Computed values

At the r2SCAN+rVV10 level, a-(SiO2)0.621(K2O)0.13(MgO)0.249 (remark: a learned potential made the glass) shows a density of 2.44 g/cm³.

According to r2SCAN+rVV10, amorphous Ge31As14Se55 (remark: a learned potential made the glass) has a density of 4.48 g/cm³.